{"formula": "GeSi2N4", "sg": "#6", "case": "C at the N position (site 4 of 8), 12.5% C doping", "xc": "DFT (PBE)", "total magnetization of the cell [μ_B]": 1, "largest on-site spin moment [μ_B]": 0.701}
{"formula": "2H-Si0.5Ge0.5", "case": "neutral Ge vacancy, supercell size: 48 atoms", "xc": "DFT (PBE)", "remark": "doubtful", "total magnetization of the cell [μ_B]": 0.235, "largest on-site spin moment [μ_B]": 0.015}